Simulation summary

crystal; space group; case; experiment; theory; remark; result
Pt2Si3; P63/mmc; +2% biaxial strain in the (10-10) plane; -; DFT (r2SCAN); -; "DOS within ~0.2 eV of EF 0.268 states/eV per atom; mean in-plane normal stress in the tension-positive convention 5.178 GPa"
Ba-Ir-In compound BaIrIn2; Cmcm, no. 63; -; -; DFT (PBEsol); -; DOS within ~0.2 eV of EF 0.471 states/eV per atom
Fe3Ni2; P4/mmm; -0.8% uniaxial strain along [100]; unstrained Fe0.6Ni0.4 (alloy, Fm-3m): ordered moment 2.44 μB (polycrystal, for Fe, 298 K, disordered, neutron scattering); hybrid DFT (HSE06); -; "DOS within ~0.2 eV of EF 0.444 states/eV per atom; spin polarization ratio near the Fermi energy -57.58 %; maximum atom-resolved spin moment 3.205 Bohr magnetons"
Ag-Pb compound Ag4Pb; R-3m, no. 166; -; -; AM05; -; DOS within ~0.2 eV of EF 0.280 states/eV per atom
Nb-W-Co compound Nb5W4Co; P4/mmm, no. 123; -1.5% biaxial strain in the (100) plane; -; r²SCAN+SOC; "not the ground state; doubtful"; DOS within ~0.2 eV of EF 0.702 states/eV per atom
Co-Pt-Rh compound Co4PtRh3; R3m, no. 160; at 5 GPa; -; DFT (r2SCAN); -; "DOS within ~0.2 eV of EF 1.091 states/eV per atom; spin polarization ratio near the Fermi energy -38.38 %; maximum atom-resolved spin moment 2.099 Bohr magnetons"
titanium tin sulfide (TiSn2S6); R-3, no. 148; -; -; DFT (LDA); -; DOS within ~0.2 eV of EF 0.153 states/eV per atom
Ag-Al compound Ag2Al5; C2/m, no. 12; -; -; OFR2; -; DOS within ~0.2 eV of EF 0.375 states/eV per atom
W-Ir-Co compound WIr3Co2; C2/m, no. 12; -0.75% uniaxial strain along [001]; -; DFT (PBEsol); -; "DOS within ~0.2 eV of EF 1.148 states/eV per atom; spin polarization ratio near the Fermi energy -21.75 %; maximum atom-resolved spin moment 1.049 Bohr magnetons; strain energy Es 0.722 meV/atom; uniaxial stress (+ tensile, − compressive) -2.184 GPa"
titanium molybdenum nitride (TiMoN2); P6_3/mmc, no. 194; -; -; vdW-DF-cx; -; DOS within ~0.2 eV of EF 0.433 states/eV per atom
MoCo4Al5; P4/mmm; -2.4% biaxial strain in the (001) plane; -; HSE03; -; "DOS within ~0.2 eV of EF 0.359 states/eV per atom; mean in-plane normal stress in the tension-positive convention -3.582 GPa"
Hf5ZrAlAs2; Amm2; -; -; OFR2; -; DOS within ~0.2 eV of EF 0.275 states/eV per atom
Co-Rh compound Co7Rh; Imm2, no. 44; -; -; DFT (r2SCAN); -; "DOS within ~0.2 eV of EF 0.808 states/eV per atom; spin polarization ratio near the Fermi energy -64.44 %; maximum atom-resolved spin moment 1.936 Bohr magnetons"
Cr-Mn-Rh-Al compound CrMnRh4Al2; P4/mmm, no. 123; -; -; DFT (r2SCAN); -; "DOS within ~0.2 eV of EF 0.417 states/eV per atom; spin polarization ratio near the Fermi energy 75.96 %; Voigt–Reuss–Hill shear modulus 104.4 GPa; isotropic Young's modulus in the Voigt–Reuss–Hill (VRH) scheme 267.5 GPa; c11 355.3 GPa; c12 98.22 GPa"
Co-Cu-Al compound CoCu2Al4; C2/m, no. 12; -; -; mBEEF; -; DOS within ~0.2 eV of EF 0.421 states/eV per atom
V4C2SnGe; P-6m2, no. 187; -; -; SCAN+rVV10; doubtful: the average over energy may be far from the value at the Fermi level itself, and can even change the other way; DOS within ~0.2 eV of EF 0.668 states/eV per atom